Computed values

compound  space group  theory  electron effective mass m* [mₑ]
ordered RbK0.25Na0.25Li0.5Te  I-42m, #121  hybrid DFT (HSE06)  0.25
RbZn2Cl5  C2, #5  SOGGA  0.43